According to RPBE, Ga4As3P (space group Pmm2) has a V/N of 24.1 Å³ per atom.
At the r2SCAN level, Sn2Si7C (space group P1) (+1.2% biaxial strain in the (001) plane) shows a V/N of 20.5 Å³ per atom.
At the MACE-MPA-0 (machine-learned potential) level, TaWC2 (space group P4/mmm) shows a V/N of 10.8 Å³ per atom.
According to SevenNet-0 (machine-learned potential), HfWZr2Si4 (space group Pm) has a V/N of 16.8 Å³ per atom.